Computed values

HSE06 at r²SCAN's lattice predicts that the N_O–Ti_Hf complex in monoclinic HfO₂ (q = +2, 3-coordinate O site, point group C1) has a length of the defect's N-O bond of 1.361 Å.